[RPBE ΔSCF on r2SCAN+rVV10 geometries] bare Mo(110) surface, I atom (bonded to Ti, and to 2 Mo of the surface; one of 2 alike) of intact adsorbed TiI4, adsorption density 0.89 nm⁻² (remark: not checked against measurements; partly dissociated, with a bond stretched by over 18%; at best metastable, as a reacted form is lower): core-level I 3d5/2 binding-energy shift (relative to I bonded to Ti in gaseous titanium tetraiodide, after adding the adsorbate-free surface's work function) = -1.38 eV
[PBEsol ΔSCF on r2SCAN+rVV10 geometries] bare wurtzite ZnO(10-10) surface, I atom (in H2ISi; bonded to Si, and to Zn of the surface) of reacted SiH2I2 (split into H2ISi (on O and Zn) and I (on Zn)), adsorption density 0.75 nm⁻² (remark: not checked against measurements; other products may be lower): ΔBE(I 3d5/2) vs. I bonded to Si in SiH2I2(g) = -0.88 eV
[PBEsol ΔSCF on r2SCAN+rVV10 geometries] pristine anatase TiO2(101), I atom (bonded to Hf, and to Ti of the surface; one of 3 alike) of intact adsorbed HfI4, adsorption density 0.86 nm⁻² (remark: not checked against measurements): ΔBE(I 3d5/2) vs. I bonded to Hf in HfI4(g) = -1.84 eV
[RPBE ΔSCF on r2SCAN+rVV10 geometries] bare Ir(111) surface, I atom (bonded to Ti, and to Ir of the surface) of intact adsorbed TiI4, adsorption density 0.98 nm⁻² (remark: not checked against measurements; partly dissociated, with a bond stretched by over 18%; at best metastable, as a reacted form is lower): core-level I 3d5/2 binding-energy shift (relative to I bonded to Ti in gaseous titanium tetraiodide, after adding the adsorbate-free surface's work function) = -1.21 eV
[PBEsol ΔSCF on r2SCAN+rVV10 geometries] α-cristobalite SiO2(101) with 4.9 single silanols per nm², I atom (in I2Sb; bonded to Sb; one of 2 alike) of the adsorbed product of the step O-H* + SbI3 → O-SbI2* + HI, coverage 0.61 per nm² (remark: not checked against measurements; the product may have lower forms; less sure, as electrons probably drifted into a level that the hole pulls down): ΔBE(I 3d5/2) vs. I bonded to Sb in SbI3(g) = -0.69 eV